amorphous Si3N4 with 4.3 NH2 and 4.3 NH per nm², reaction CF3COOH → O2CCF3* + H* (opening one of the surface's Si-N bonds), 1.16 nm² cell by rev-vdW-DF2//r2SCAN+rVV10 (remark: r2SCAN+rVV10 missed its lab check on barriers; its edge-sharing tetrahedra may be unusually reactive; one patch of a glass that a learned potential made; the slab has a lower form) -> surface reaction barrier starting from the adsorbed state 0.01 eV, transition-state energy relative to the separated reactants -0.84 eV, largest barrier from any local minimum along the path 0.45 eV
Si(100)-(2×1) with H-Si-Si-H surface dimers (one H per dimer atom), reaction HfCpCl3 → Hf(C5H5)Cl2* + Cl* (opening one of the surface's Si-Si bonds; HfCpCl3 = trichloro(cyclopentadienyl)hafnium), 1.18 nm² surface unit cell by ωB97M-V//r2SCAN+rVV10 (remark: r2SCAN+rVV10 missed its lab check on barriers) -> surface reaction barrier starting from the adsorbed state 1.84 eV, transition-state energy relative to the separated reactants 1.22 eV
non-crystalline SiO2 with 4.1 OH nm⁻², on which O-H* + MoOCl4 → O-MoOCl3* + HCl has taken place, reaction MoOCl3* + H2 → MoHOCl2* + HCl, 1.45 nm² surface unit cell by optB88-vdW//r2SCAN+rVV10 (remark: not checked against measurements; one patch of a glass that a learned potential made; the slab has a lower form) -> surface reaction barrier starting from the adsorbed state 1.28 eV, transition-state energy relative to the separated reactants 1.25 eV, energy change of reaction from isolated reactants to adsorbed products 0.64 eV, net reaction energy with reactants and products at infinite separation 1.09 eV, energy of desorption of the volatile product 0.45 eV
4H-SiC(0001) slab whose top-layer Si atoms are each capped with a single H, etch step (*C)2SiF2 + HF(g) + H2O(g) → (*C)SiF3 + *CH + H2O(g) (HF breaking the Si-C back bond, with H2O as the proton's relay; once the site has reacted with 1 HF), 0.98 nm² supercell by r2SCAN+rVV10 (remark: this method missed its lab check on barriers; on the hexagonally stacked one of this polytype's two terraces) -> E_act (adsorbed reactants → TS) 2.28 eV, transition-state energy relative to the separated reactants 1.53 eV
Si(001)-2×1 with Cl termination, reaction BH3(g) + Cl* → BH2* + HCl(g) (exchange with a surface group; the two bonds swap partners) at a surface Ge atom next to Si, 2.36 nm² surface cell by rev-vdW-DF2//r2SCAN+rVV10 (remark: not checked against measurements) -> E_act (adsorbed reactants → TS) 1.61 eV, transition-state energy relative to the separated reactants 1.28 eV, reverse activation energy relative to the adsorbed products 1.39 eV, overall energy barrier including desorption (largest rise from any state to a subsequent one) 1.61 eV
OH-terminated amorphous HfO2 (6.7 OH nm⁻²), reaction SiMe3Cl → SiMe3* + Cl* (SiMe3Cl = chlorotrimethylsilane), 1.19 nm² surface unit cell by ωB97M-V//r2SCAN+rVV10 (remark: r2SCAN+rVV10 missed its lab check on barriers; a lower path may exist; one patch of a glass that a learned potential made) -> surface reaction barrier starting from the adsorbed state 0.96 eV, transition-state energy relative to the separated reactants 0.02 eV
fluorinated α-Al2O3(0001) with 15.3 F/nm², ligand transfer F* + SiCl4 → Cl* + SiFCl3, which hands Cl to a top Al atom (originally bonded to 3 O and 3 F; already with 1 Cl in place of as many F), surface unit cell of 1.37 nm² by r2SCAN+rVV10 (remark: this method missed its lab check on barriers; a higher saddle may lie on the way; a surface atom is also pulled from its site) -> E(TS) − E(adsorbed state) 2.84 eV, transition-state energy relative to the separated reactants 2.52 eV, reverse activation energy from the adsorbed products 0.95 eV, overall barrier including desorption (largest rise from any state to a later one) 2.84 eV
pristine Ru(0001), reaction RuO4 → RuO3* + O* at a full inhibitor layer of methanesulfonic acid (bound by MeSO3H → CH3SO3* + ½ H2; 5.7 per nm²), less one molecule per cell,, 1.57 nm² surface unit cell by rev-vdW-DF2//r2SCAN+rVV10 (remark: not checked against measurements; from a constrained structure, not a true saddle; its electronic state is in doubt; the inhibitors move aside, over an unknown barrier) -> surface reaction barrier starting from the adsorbed state 0.88 eV